First-principles data

crystal	symmetry	case	method	remark	result
3C-CSi	No. 216	(C<sub>Si</sub>–O<sub>C</sub>) defect complex, 3C polytype, charge +1, spin 1/2, about C3v symmetry, nucleus: C with 4 Si at 1.88 to 1.89 Å, 4.4 Å from the atom with the most spin, mean of 3 alike	DD-PBE0 on HSE06 geometries	-	A<sub>iso</sub>(¹³C) 24.4 MHz; ¹³C anisotropic hyperfine parameter b (A∥ = a + 2b) 0.96 MHz; local spin population from Voronoi analysis 0.013 electrons
C	No. 227	Os<sub>C</sub>, charge +1, spin 1/2, about D2d symmetry, nucleus: C with 4 C at 1.51 to 1.56 Å, 2.59 Å from the atom with the most spin, mean of 8 alike	r2SCAN on HSE06 geometries	another electronic state than HSE06's; in a test radical the isotropic part was over 25% off the all-electron value	A<sub>iso</sub>(¹³C) 28.2 MHz; ¹³C anisotropic hyperfine parameter b (A∥ = a + 2b) 3.44 MHz